DFT results

Calculations on Rb4CuAu3O8 in Cm (at 1 GPa) with PBEsol (remark: doubtful) yield a hole mass (harmonic mean over directions) of 2.148 m_e.

With LDA, we obtain for C$_{22}$H$_{14}$N$_{2}$ in P2$_{1}$/c (remark: doubtful) a hole mass (harmonic mean over directions) of 2.656 m_e.

Calculations on C$_{7}$H$_{9}$NO$_{2}$Se in P1 (on the lattice of C7H9NO2S) with HISS (remark: doubtful) yield a hole mass (harmonic mean over directions) of 2.554 m_e.

With MS0, we obtain for GeH$_{2}$Br$_{2}$ in C2/m (on the lattice of GeH2Cl2) (remark: doubtful) a hole mass (harmonic mean over directions) of 1.569 m_e.

With WC, we obtain for Au$_{2}$ZnSiS$_{3}$Se in Cm a hole mass (harmonic mean over directions) of 0.488 m_e.

Calculations on ordered In$_{0.4}$Ga$_{0.2}$Al$_{0.4}$N in I-4m2 with mBJ yield a hole mass (harmonic mean over directions) of 0.631 m_e.

Calculations on MgCdZnSe$_{3}$ in P6$_{3}$mc (at 1.5 GPa) with PBEsol+U yield a hole mass (harmonic mean over directions) of 0.350 m_e.

Calculations on NaGaCl$_{3}$Br in P1 with PBEsol yield a hole mass (harmonic mean over directions) of 1.988 m_e, a shear modulus (Hill average) of 2.85 GPa, a Young's modulus (Hill average) of 7.46 GPa, a Poisson's ratio (Hill average) of 0.311 and a longitudinal speed of sound in a polycrystal of 1.999 km/s.

Calculations on C$_{8}$H$_{18}$N$_{2}$S$_{4}$ in C2/m with rVV10 yield a hole mass (harmonic mean over directions) of 2.834 m_e.

Calculations on AsS$_{2}$ in C2/m (-1% uniaxial strain along [010]) with r²SCAN+D3(BJ) yield a hole mass (harmonic mean over directions) of 0.409 m_e, an energy relative to the unstrained cell of 0.634 meV/atom and a uniaxial stress, positive in tension of -0.832 GPa.

With TASK, we obtain for BI$_{3}$ in P6$_{3}$/m (remark: doubtful) a hole mass (harmonic mean over directions) of 2.647 m_e.

Calculations on Cd$_{5}$ZnS$_{2}$Te$_{4}$ in Cm (+1.5% biaxial strain in the (001) plane) with r²SCAN yield a hole mass (harmonic mean over directions) of 0.256 m_e, an energy relative to the unstrained cell of 3.135 meV/atom and a mean in-plane stress, positive in tension of 1.201 GPa.

With r²SCAN, we obtain for NaBaOH in P4/nmm (remark: doubtful) a hole mass (harmonic mean over directions) of 1.508 m_e.

With PBEsol, we obtain for lapieite (CuNiSbS$_{3}$) (+1% biaxial strain in the (001) plane) (remark: doubtful: the gap is so narrow that the bands may be inverted) a hole mass (harmonic mean over directions) of 0.573 m_e.

With r²SCAN+D4, we obtain for CsNaTlBi in R3m a hole mass (harmonic mean over directions) of 0.474 m_e.

Calculations on CuGa$_{2}$PS$_{2}$ in I-4m2 (+1.5% uniaxial strain along [001]) with AM05 yield a hole mass (harmonic mean over directions) of 0.300 m_e, an energy relative to the unstrained cell of 1.021 meV/atom and a uniaxial stress, positive in tension of 1.126 GPa.